Relaxed structures from a DFT study of these cases:
- an O vacancy with 2 La in place of 2 Hf beside it near the interface of orthorhombic HfO2(100) on amorphous SiO2
- an O vacancy near the interface of orthorhombic HfO2(100) on amorphous SiO2

They can include metastable forms and reference structures, such as a clean host or a free molecule. Learned potentials proposed many of the starting structures, and made any amorphous part.

A periodic cell (Hf48La2O173Si37, charge -2), relaxed in r2SCAN:
260
Lattice="11.2608 0 0 0.0512 11.2991 0 0 0 25.829" pbc="T T T"
O 9.636 7.958 0.01
O 11.173 10.195 0.009
O 6.704 1.048 0.123
O 2.86 6.007 0.143
O 9.274 1.86 0.247
O 4.922 7.629 0.204
O 0.338 6.749 0.31
O 7.229 8.829 0.262
O 4.859 4.123 0.386
O 2.45 10.913 0.383
Hf 2.403 1.819 0.943
Hf 9.076 4.085 0.938
Hf 1.093 4.948 0.985
Hf 3.546 9.307 1.138
Hf 11.259 8.558 1.183
Hf 5.872 2.772 1.335
Hf 4.616 5.854 1.27
Hf 6.819 10.676 1.266
Hf 10.431 0.587 1.421
Hf 8.193 7.36 1.404
O 8.77 10.675 1.722
O 4.231 1.563 1.759
O 10.869 3.64 1.813
O 6.557 6.156 1.843
O 1.855 8.39 1.883
O 0.964 1.05 2.428
O 7.681 3.282 2.385
O 2.018 3.357 2.412
O 5.337 10.013 2.404
O 8.864 5.558 2.547
O 9.905 7.869 2.548
O 3.201 5.523 2.615
O 4.161 7.839 2.63
O 6.471 0.987 2.697
O 11.003 10.164 2.655
O 0.719 6.06 2.915
O 5.3 3.968 2.991
O 7.497 8.595 2.985
O 3.035 10.622 2.987
O 9.775 1.583 3.085
Hf 4.622 0.475 3.612
Hf 0.277 2.801 3.602
Hf 7.047 5.066 3.628
Hf 2.435 7.261 3.617
Hf 9.266 9.617 3.719
Hf 7.938 1.77 4
Hf 3.43 4.023 3.999
Hf 10.272 6.246 4.01
Hf 5.647 8.519 3.967
Hf 1.276 10.792 3.973
O 3.487 1.918 4.423
O 5.812 6.457 4.434
O 10.303 4.179 4.473
O 1.252 8.707 4.477
O 8.074 11.01 4.493
O 0.517 1.241 4.991
O 7.286 3.515 5.012
O 9.538 8.042 5.046
O 5.049 10.273 5.009
O 2.745 5.757 5.062
O 1.675 3.495 5.167
O 8.452 5.769 5.175
O 3.921 8.003 5.202
O 10.698 10.294 5.237
O 6.154 1.241 5.255
O 9.136 1.964 5.723
O 4.681 4.194 5.664
O 0.182 6.472 5.692
O 6.924 8.739 5.673
O 2.473 10.994 5.685
Hf 2.286 1.751 6.25
Hf 9.094 4.035 6.271
Hf 4.575 6.282 6.258
Hf 0.085 8.559 6.277
Hf 6.857 10.808 6.269
Hf 10.319 0.571 6.619
Hf 5.878 2.826 6.61
Hf 1.363 5.079 6.635
Hf 8.11 7.363 6.607
Hf 3.634 9.578 6.614
O 10.91 3.889 7.104
O 6.435 6.136 7.054
O 1.928 8.442 7.104
O 8.663 10.693 7.131
O 4.119 1.728 7.157
O 0.845 1.072 7.568
O 3.167 5.554 7.58
O 9.902 7.883 7.64
O 5.416 10.144 7.625
O 7.667 3.355 7.659
O 1.977 3.305 7.819
O 8.789 5.626 7.806
O 4.304 7.861 7.773
O 11.014 10.113 7.812
O 6.525 1.107 7.871
O 5.321 3.89 8.334
O 0.768 6.179 8.318
O 7.527 8.436 8.329
O 3.07 10.712 8.339
O 9.745 1.647 8.384
Hf 4.757 0.562 8.889
Hf 0.201 2.826 8.916
Hf 7.007 5.133 8.87
Hf 2.499 7.329 8.885
Hf 9.245 9.624 8.939
Hf 3.484 3.819 9.178
Hf 10.185 6.385 9.241
Hf 5.705 8.602 9.245
Hf 1.204 10.73 9.188
Hf 7.938 1.847 9.312
O 10.226 4.23 9.73
O 5.796 6.486 9.651
O 1.326 8.716 9.672
O 8.109 11.117 9.837
O 3.485 1.808 9.873
O 2.808 5.551 10.03
O 0.541 1.205 10.104
O 5.119 10.396 10.231
O 4.008 8.007 10.312
O 9.484 8.068 10.254
O 7.349 3.65 10.356
O 8.378 5.891 10.427
O 10.63 10.321 10.381
O 6.149 1.435 10.525
O 1.616 3.43 10.498
O 4.678 4.082 10.896
O 11.265 6.314 10.977
O 6.844 8.866 11.034
O 9.149 2.139 11.133
O 2.093 10.86 11.096
Hf 4.383 6.17 11.268
Hf 2.184 1.536 11.46
Hf 9.116 4.232 11.471
Hf 6.762 10.95 11.613
Hf 10.087 0.396 11.721
Hf 1.5 5.251 11.738
Hf 8.075 7.497 11.886
La 0.479 8.442 11.896
Hf 6.026 3.054 12.019
O 6.172 6.186 12.247
La 3.656 9.479 12.178
O 10.892 4.106 12.538
O 8.461 11.027 12.483
O 0.37 1.546 12.616
O 3.343 5.247 12.813
O 3.581 0.906 12.851
O 9.534 8.372 12.939
O 6.228 1.305 13.024
O 8.772 5.807 12.994
O 1.956 3.369 13.153
O 7.668 3.695 13.199
O 5.426 10.418 13.294
O 10.803 10.537 13.284
Si 0.376 2.958 13.366
O 1.335 6.461 13.462
O 4.745 3.314 13.557
O 6.997 8.041 13.639
Si 4.927 0.638 13.754
Si 5.945 6.867 13.751
O 4.341 7.259 13.791
O 2.096 9.406 13.815
Si 3.32 3.825 14.123
Si 10 9.404 14.096
Si 7.938 5.025 14.16
Si 2.803 6.438 14.25
O 6.528 5.673 14.709
O 11.078 2.851 14.831
O 11.19 8.594 14.9
O 3.126 5.096 15.133
Si 1.538 8.777 15.185
O 8.876 9.714 15.216
O 2.91 2.639 15.28
O 4.794 0.897 15.365
O 8.857 4.985 15.501
O 2.409 7.466 15.493
O 0.268 0.43 15.947
Si 11.011 1.932 16.136
Si 4.063 2.092 16.236
O 9.439 1.818 16.499
O 5.046 3.368 16.529
O 9.351 7.434 16.534
O 1.584 9.621 16.598
Si 9.024 9.021 16.671
Si 9.387 5.842 16.779
Si 0.41 10.59 17.104
O 10.809 5.172 17.192
O 0.557 2.736 17.283
O 7.458 3.235 17.366
O 10.256 9.81 17.402
O 7.614 9.206 17.482
O 3.593 1.614 17.751
Si 8.662 2.296 17.819
Si 5.987 3.725 17.772
Si 11.075 3.88 18.145
O 8.564 5.616 18.14
O 6.028 5.282 18.254
O 0.704 0.101 18.474
O 8.086 0.991 18.568
O 9.718 3.156 18.714
Si 6.957 8.962 18.945
O 5.518 2.82 19.03
Si 7.308 5.894 19.074
Si 4.173 1.949 19.241
O 5.336 9.02 19.164
O 0.734 4.285 19.384
O 7.317 7.464 19.407
O 1.22 6.897 19.676
Si 8.351 0.171 19.925
O 7.589 10.08 19.934
Si 0.246 10.957 19.941
O 4.586 0.59 20.007
O 0.512 9.382 19.978
O 9.948 11.183 20.129
O 3.258 2.75 20.344
Si 1.17 5.441 20.385
O 7.475 5.119 20.48
Si 1.458 8.242 20.548
O 2.995 8.731 20.452
Si 4.598 8.798 20.605
O 2.649 5.186 20.952
O 0.918 0.475 21.115
O 7.93 1.116 21.14
O 5.081 4.399 21.22
O 5.139 7.465 21.345
Si 3.562 3.954 21.419
Si 4.622 0.249 21.598
O 5.008 9.979 21.636
Si 6.568 4.683 21.74
O 0.168 5.505 21.659
O 0.926 7.974 22.059
O 3.215 0.506 22.283
O 5.689 1.149 22.414
Si 7.187 1.746 22.389
O 7.197 3.348 22.366
Si 1.647 0.698 22.525
Si 0.398 6.627 22.813
O 6.473 5.842 22.864
Si 5.419 7.072 22.893
O 3.354 3.683 23.008
O 1.353 2.169 23.131
O 4.044 6.712 23.63
O 1.244 10.892 23.629
O 8.028 1.365 23.724
O 10.3 6.737 23.662
O 6.117 8.293 23.715
O 1.586 6.256 23.817
Si 2.496 2.852 24.113
Si 2.787 6.976 24.654
O 3.298 1.718 24.913
Si 7.896 1.888 25.229
O 2.62 8.5 25.152
Si 5.843 8.69 25.242
Si 1.157 11.048 25.223
Si 10.132 6.407 25.258
O 1.877 3.57 25.479
O 10.638 4.765 25.499
O 7.416 3.392 25.582
O 5.176 10.108 25.642
O 0.587 1.216 25.735
O 8.588 5.86 25.789

A periodic cell (Hf48La2O173Si37, charge -1, net moment 1 μB), relaxed in r2SCAN:
260
Lattice="11.2608 0 0 0.0512 11.2991 0 0 0 25.829" pbc="T T T"
O 9.634 7.978 0.003
O 11.165 10.218 0.006
O 6.709 1.066 0.113
O 2.854 6.016 0.177
O 4.918 7.642 0.212
O 9.275 1.896 0.281
O 0.326 6.759 0.321
O 7.225 8.84 0.259
O 4.856 4.138 0.398
O 2.446 10.921 0.381
Hf 2.404 1.838 0.939
Hf 9.071 4.107 0.942
Hf 1.079 4.953 0.964
Hf 3.543 9.31 1.116
Hf 11.257 8.579 1.174
Hf 6.815 10.69 1.248
Hf 5.876 2.787 1.336
Hf 4.619 5.868 1.282
Hf 10.431 0.607 1.422
Hf 8.194 7.38 1.402
O 8.765 10.693 1.722
O 4.231 1.58 1.757
O 10.865 3.663 1.82
O 6.556 6.177 1.855
O 1.852 8.408 1.884
O 0.963 1.078 2.429
O 7.679 3.306 2.396
O 2.022 3.387 2.41
O 5.334 10.037 2.393
O 9.905 7.891 2.542
O 8.865 5.58 2.551
O 4.156 7.869 2.635
O 6.472 1.006 2.695
O 3.23 5.553 2.656
O 11.004 10.185 2.651
O 0.729 6.079 2.925
O 5.302 3.975 3.008
O 7.494 8.613 2.987
O 3.033 10.648 2.992
O 9.775 1.6 3.096
Hf 4.616 0.498 3.596
Hf 0.275 2.827 3.6
Hf 7.045 5.086 3.629
Hf 2.429 7.284 3.612
Hf 9.258 9.645 3.705
Hf 7.931 1.795 4
Hf 3.432 4.043 4.006
Hf 10.275 6.269 4.002
Hf 5.643 8.544 3.958
Hf 1.274 10.819 3.964
O 3.485 1.94 4.425
O 5.807 6.479 4.45
O 10.297 4.202 4.477
O 1.247 8.73 4.473
O 8.069 11.035 4.497
O 0.517 1.268 4.992
O 7.28 3.543 5.027
O 9.536 8.066 5.035
O 5.048 10.303 5.005
O 2.743 5.788 5.095
O 1.676 3.52 5.177
O 8.443 5.797 5.172
O 3.928 8.034 5.213
O 10.691 10.321 5.229
O 6.157 1.276 5.268
O 9.129 1.995 5.73
O 4.667 4.223 5.693
O 0.174 6.49 5.703
O 6.917 8.769 5.674
O 2.464 11.019 5.69
Hf 2.296 1.776 6.248
Hf 9.085 4.062 6.262
Hf 4.569 6.31 6.254
Hf 0.086 8.585 6.256
Hf 6.845 10.838 6.264
Hf 10.318 0.601 6.595
Hf 5.861 2.85 6.628
Hf 1.367 5.1 6.634
Hf 8.102 7.391 6.584
Hf 3.641 9.62 6.601
O 4.126 1.717 7.144
O 10.914 3.917 7.096
O 6.417 6.169 7.074
O 1.934 8.466 7.083
O 8.657 10.73 7.126
O 0.839 1.105 7.558
O 3.173 5.591 7.638
O 9.884 7.916 7.613
O 5.412 10.177 7.631
O 7.646 3.393 7.678
O 2 3.341 7.848
O 8.775 5.648 7.779
O 4.298 7.904 7.796
O 11.015 10.141 7.797
O 6.52 1.136 7.894
O 0.783 6.201 8.329
O 7.51 8.476 8.328
O 3.071 10.757 8.34
O 9.743 1.675 8.382
O 5.283 3.901 8.392
Hf 4.748 0.611 8.897
Hf 0.196 2.848 8.891
Hf 6.978 5.169 8.866
Hf 2.517 7.37 8.852
Hf 9.235 9.673 8.901
Hf 10.174 6.406 9.176
Hf 1.208 10.78 9.153
Hf 7.929 1.889 9.313
Hf 3.442 3.958 9.256
Hf 5.701 8.629 9.257
O 1.322 8.74 9.632
O 10.232 4.249 9.712
O 5.758 6.526 9.676
O 8.122 11.157 9.85
O 3.516 1.895 9.903
O 0.593 1.253 10.086
O 2.784 5.717 10.167
O 9.524 8.115 10.2
O 5.122 10.423 10.235
O 7.314 3.69 10.38
O 8.391 5.917 10.35
O 3.936 8.026 10.398
O 10.632 10.383 10.359
O 1.621 3.492 10.517
O 6.151 1.478 10.556
O 4.617 4.206 11.008
O 11.154 6.343 10.982
O 6.88 8.887 11.009
O 9.138 2.163 11.115
O 2.113 10.879 11.068
Hf 9.098 4.256 11.44
Hf 4.462 6.285 11.399
Hf 2.214 1.535 11.454
Hf 6.781 10.979 11.598
Hf 10.057 0.428 11.718
Hf 1.316 5.232 11.724
Hf 8.172 7.506 11.796
La 0.417 8.573 11.786
Hf 5.999 3.125 12.049
O 6.363 6.101 12.164
La 3.696 9.546 12.242
O 10.881 3.969 12.465
O 8.452 11.077 12.515
O 0.397 1.482 12.605
O 3.068 5.674 12.835
O 3.612 0.886 12.902
O 9.605 8.395 12.871
O 8.857 5.794 12.952
O 6.219 1.394 13.057
O 1.976 3.273 13.191
O 7.649 3.728 13.197
O 4.64 7.484 13.26
O 5.523 10.44 13.3
O 10.787 10.55 13.282
Si 0.365 2.882 13.366
O 4.614 3.415 13.592
O 0.814 6.022 13.601
Si 6.118 6.954 13.599
O 7.238 8.056 13.56
Si 4.986 0.631 13.78
O 2.06 9.448 13.774
Si 7.97 5.068 14.124
Si 10.004 9.394 14.081
Si 3.208 3.518 14.329
Si 2.271 6.09 14.265
O 6.573 5.778 14.652
O 11.082 2.766 14.835
O 11.193 8.553 14.859
Si 1.529 8.749 15.102
O 2.81 4.849 15.158
O 2.369 7.362 15.249
O 8.903 9.683 15.226
O 4.895 0.826 15.406
O 2.873 2.339 15.413
O 8.862 4.974 15.474
O 0.319 0.361 15.97
Si 11.01 1.847 16.152
Si 4.113 1.913 16.351
O 9.437 1.708 16.503
O 9.384 7.401 16.531
O 1.641 9.507 16.548
O 4.956 3.301 16.573
Si 9.063 8.986 16.681
Si 9.396 5.809 16.763
Si 0.489 10.498 17.103
O 10.811 5.118 17.169
O 0.531 2.673 17.303
O 7.423 3.172 17.269
O 10.325 9.743 17.398
O 7.662 9.181 17.504
O 3.69 1.428 17.85
Si 8.62 2.241 17.783
Si 5.981 3.683 17.76
Si 11.037 3.832 18.142
O 8.56 5.575 18.115
O 6.032 5.241 18.223
O 0.911 11.259 18.474
O 8.003 0.979 18.576
O 9.66 3.124 18.673
O 5.562 2.789 19.042
Si 7.001 8.936 18.972
Si 7.309 5.852 19.058
O 5.382 9.03 19.204
Si 4.259 1.878 19.32
O 0.67 4.249 19.396
O 7.317 7.418 19.402
O 1.189 6.866 19.681
Si 8.38 0.16 19.914
Si 0.293 10.926 19.932
O 7.683 10.029 19.956
O 10.008 11.283 19.989
O 4.731 0.565 20.114
O 0.452 9.339 20.068
O 3.29 2.69 20.357
Si 1.138 5.405 20.385
O 2.992 8.705 20.388
O 7.472 5.069 20.458
Si 1.459 8.207 20.557
Si 4.592 8.765 20.613
O 2.628 5.13 20.915
O 0.964 0.447 21.105
O 7.976 1.055 21.172
O 5.07 4.393 21.193
O 5.113 7.419 21.345
Si 3.561 3.927 21.409
Si 4.671 0.193 21.694
Si 6.56 4.644 21.721
O 0.167 5.474 21.681
O 4.963 9.908 21.701
O 1.01 7.918 22.087
O 3.248 0.521 22.313
O 7.162 3.295 22.339
Si 7.23 1.696 22.416
Si 1.671 0.692 22.523
O 5.766 1.027 22.536
O 6.472 5.803 22.848
Si 0.421 6.593 22.832
Si 5.416 7.032 22.893
O 3.365 3.678 23.002
O 1.362 2.166 23.118
O 4.047 6.68 23.65
O 1.252 10.895 23.63
O 8.11 1.391 23.743
O 10.315 6.749 23.663
O 6.124 8.25 23.716
O 1.588 6.201 23.856
Si 2.496 2.855 24.105
Si 2.788 6.958 24.666
O 3.297 1.729 24.917
O 2.616 8.488 25.147
Si 7.911 1.911 25.24
Si 5.844 8.687 25.232
Si 1.153 11.065 25.221
Si 10.126 6.424 25.256
O 1.872 3.58 25.467
O 10.628 4.777 25.495
O 7.416 3.411 25.588
O 5.177 10.11 25.618
O 0.587 1.233 25.735
O 8.584 5.881 25.791

A periodic cell (Hf48La2O173Si37, charge +4), relaxed in r2SCAN:
260
Lattice="11.2608 0 0 0.0512 11.2991 0 0 0 25.829" pbc="T T T"
O 9.658 7.951 0.004
O 11.184 10.214 0.032
O 6.714 1.072 0.118
O 2.833 6 0.119
O 4.918 7.668 0.241
O 9.278 1.895 0.293
O 0.34 6.757 0.318
O 7.242 8.837 0.266
O 2.485 10.942 0.347
O 4.859 4.162 0.388
Hf 2.385 1.83 0.975
Hf 9.066 4.076 0.955
Hf 1.088 4.96 1.025
Hf 11.277 8.578 1.188
Hf 3.602 9.364 1.174
Hf 6.83 10.699 1.238
Hf 5.883 2.783 1.311
Hf 4.626 5.89 1.27
Hf 10.431 0.598 1.419
Hf 8.192 7.371 1.405
O 8.775 10.68 1.735
O 4.228 1.585 1.765
O 10.87 3.665 1.839
O 6.556 6.174 1.856
O 1.884 8.424 1.87
O 0.962 1.068 2.445
O 7.671 3.306 2.4
O 2.018 3.371 2.421
O 5.353 10.044 2.411
O 9.904 7.889 2.537
O 3.176 5.55 2.591
O 8.859 5.575 2.564
O 6.481 1.015 2.691
O 4.171 7.863 2.664
O 11.016 10.175 2.671
O 0.718 6.099 2.924
O 5.291 3.998 2.994
O 7.503 8.593 3.009
O 3.043 10.646 2.984
O 9.781 1.595 3.106
Hf 4.643 0.512 3.606
Hf 0.261 2.814 3.614
Hf 7.042 5.081 3.624
Hf 2.435 7.282 3.612
Hf 9.259 9.642 3.702
Hf 7.939 1.792 3.997
Hf 3.432 4.042 3.973
Hf 10.259 6.277 3.999
Hf 5.659 8.542 3.972
Hf 1.279 10.816 3.974
O 3.487 1.944 4.43
O 10.298 4.206 4.491
O 5.814 6.477 4.469
O 1.264 8.729 4.478
O 8.075 11.034 4.514
O 0.522 1.26 5.021
O 7.286 3.539 5.029
O 9.542 8.065 5.039
O 5.059 10.303 5.022
O 2.76 5.782 5.067
O 1.674 3.521 5.169
O 8.437 5.8 5.189
O 3.932 8.032 5.239
O 6.145 1.28 5.252
O 10.703 10.313 5.258
O 9.135 1.986 5.749
O 4.666 4.223 5.689
O 0.185 6.499 5.7
O 6.922 8.771 5.704
O 2.48 11.014 5.705
Hf 2.301 1.774 6.234
Hf 9.092 4.058 6.244
Hf 4.579 6.301 6.236
Hf 0.09 8.579 6.253
Hf 6.858 10.841 6.256
Hf 10.331 0.591 6.611
Hf 5.857 2.856 6.599
Hf 1.372 5.098 6.596
Hf 8.109 7.394 6.578
Hf 3.662 9.618 6.599
O 10.918 3.925 7.11
O 6.409 6.194 7.116
O 1.937 8.488 7.109
O 4.133 1.716 7.154
O 8.665 10.72 7.16
O 0.865 1.089 7.603
O 3.168 5.596 7.629
O 9.88 7.925 7.612
O 7.636 3.415 7.677
O 5.433 10.169 7.67
O 6.54 1.127 7.848
O 2.003 3.34 7.815
O 8.787 5.646 7.789
O 4.319 7.894 7.827
O 11.022 10.139 7.866
O 0.791 6.216 8.316
O 9.756 1.683 8.399
O 5.29 3.92 8.41
O 7.516 8.464 8.384
O 3.098 10.711 8.38
Hf 0.216 2.848 8.848
Hf 6.974 5.191 8.845
Hf 2.532 7.367 8.812
Hf 4.765 0.616 8.864
Hf 9.239 9.674 8.916
Hf 10.2 6.408 9.128
Hf 7.895 1.928 9.238
Hf 3.426 3.947 9.216
Hf 1.253 10.747 9.179
Hf 5.692 8.635 9.276
O 10.324 4.294 9.74
O 1.32 8.697 9.694
O 5.779 6.545 9.81
O 3.499 1.858 9.855
O 8.159 11.177 9.903
O 0.562 1.24 10.156
O 2.724 5.722 10.161
O 9.598 8.109 10.191
O 8.411 5.928 10.338
O 5.16 10.453 10.317
O 7.331 3.719 10.367
O 6.141 1.5 10.453
O 1.646 3.435 10.463
O 3.9 8.039 10.454
O 10.67 10.367 10.48
O 9.101 2.17 11.018
O 4.467 4.165 11.044
O 11.18 6.385 11.032
O 6.932 8.931 11.016
O 2.173 10.834 11.11
Hf 9.102 4.267 11.431
Hf 4.4 6.236 11.376
Hf 10.284 0.706 11.528
Hf 2.347 1.486 11.478
Hf 6.767 11.077 11.49
Hf 1.188 5.086 11.637
Hf 8.203 7.503 11.7
La 0.435 8.579 11.789
Hf 6.054 3.303 12.078
O 10.902 3.692 12.296
O 6.214 5.606 12.252
La 3.839 9.51 12.379
O 8.674 11.113 12.445
O 2.447 6.565 12.524
O 0.557 1.349 12.749
O 9.505 8.642 12.739
O 3.736 0.879 12.873
O 6.332 1.464 12.948
O 8.918 5.829 12.926
O 2.097 3.259 13.109
O 7.864 3.684 13.215
O 4.664 7.226 13.272
O 5.685 10.519 13.302
Si 0.479 2.856 13.391
O 7.148 7.835 13.393
O 9.689 11.085 13.504
O 4.713 3.408 13.588
Si 6.128 6.628 13.589
O 0.694 5.405 13.668
O 2.058 9.502 13.745
Si 5.123 0.728 13.768
Si 2.019 6.166 14.129
Si 9.609 9.472 14.104
Si 8.174 5.013 14.174
Si 3.299 3.603 14.28
O 11.059 9.038 14.61
O 3.109 5.136 14.722
O 6.748 5.655 14.724
O 11.149 2.834 14.829
Si 1.37 8.91 15.063
O 1.817 7.363 15.162
O 8.549 9.447 15.272
O 4.941 0.98 15.363
O 2.924 2.557 15.447
O 9.078 4.99 15.498
O 0.264 0.408 15.891
Si 11.01 1.913 16.145
Si 4.166 2.042 16.37
O 9.438 1.813 16.469
O 9.576 7.407 16.538
O 1.494 9.554 16.532
O 5.019 3.407 16.613
Si 9.515 5.817 16.845
Si 8.982 8.902 16.759
Si 0.363 10.589 17.081
O 0.577 2.676 17.292
O 7.47 3.218 17.35
O 10.902 5.128 17.3
O 10.184 9.855 17.296
O 7.627 8.998 17.616
O 3.714 1.492 17.829
Si 8.662 2.258 17.816
Si 6.029 3.727 17.842
O 8.583 5.667 18.136
Si 11.111 3.793 18.21
O 6.076 5.273 18.327
O 0.695 0.073 18.437
O 8.111 0.933 18.546
O 9.72 3.107 18.717
O 5.59 2.78 19.077
Si 6.982 8.879 19.105
Si 7.367 5.857 19.158
O 5.362 8.967 19.245
Si 4.264 1.895 19.332
O 0.78 4.141 19.453
O 1.156 6.81 19.628
O 7.35 7.397 19.621
Si 8.381 0.16 19.939
O 0.49 9.321 19.863
Si 0.269 10.908 19.919
O 7.626 10.062 19.998
O 4.673 0.557 20.12
O 9.989 11.194 20.148
O 3.303 2.725 20.362
Si 1.176 5.373 20.379
O 2.958 8.637 20.389
O 7.551 4.99 20.51
Si 1.414 8.174 20.466
Si 4.545 8.728 20.633
O 2.678 5.194 20.924
O 1.038 0.355 21.082
O 7.962 1.149 21.12
O 5.109 4.392 21.248
Si 3.585 3.964 21.4
O 5.088 7.393 21.372
Si 4.667 0.178 21.699
O 0.18 5.441 21.661
O 4.882 9.884 21.719
Si 6.607 4.621 21.769
O 0.875 7.954 21.989
O 3.28 0.573 22.395
Si 7.238 1.683 22.421
Si 1.687 0.648 22.512
O 5.797 0.968 22.535
O 7.149 3.282 22.457
Si 0.375 6.614 22.755
O 6.527 5.815 22.87
Si 5.459 7.023 22.894
O 3.303 3.717 22.992
O 1.337 2.105 23.151
O 10.291 6.721 23.636
O 1.272 10.853 23.633
O 8.131 1.344 23.745
O 4.092 6.663 23.679
O 6.132 8.258 23.726
O 1.573 6.278 23.778
Si 2.453 2.876 24.067
Si 2.789 6.941 24.596
O 3.347 1.841 24.954
Si 7.923 1.901 25.219
Si 10.136 6.406 25.213
O 2.61 8.446 25.191
Si 5.855 8.69 25.231
Si 1.158 11.057 25.21
O 1.826 3.58 25.46
O 10.655 4.773 25.517
O 7.422 3.401 25.597
O 5.187 10.114 25.645
O 0.603 1.226 25.744
O 8.614 5.859 25.802
